Calculated properties

Calculations on the (001) Tl5Pd19 surface (Pmm2) with RPBE yield a RPBE adsorption energy of O of 1.51 eV. With RPBE, we obtain for the (0001) InPt2K2 surface (P-3m1) a RPBE adsorption energy of O of 0.69 eV. With RPBE, we obtain for the (100) BiPd3 surface (Pmma) a RPBE adsorption energy of O of 1.80 eV, an OH adsorption energy using the revised PBE functional of Hammer, Hansen and Nørskov of 0.80 eV and a RPBE adsorption energy difference ΔE_O − ΔE_OH of 1.00 eV. With RPBE, we obtain for the (10-10) Ni12Nd2As7 surface (P-6) a RPBE adsorption energy of O of -1.09 eV, a RPBE adsorption energy of C of 2.83 eV and a RPBE adsorption energy difference E_ads(C) − E_ads(O) of 3.91 eV.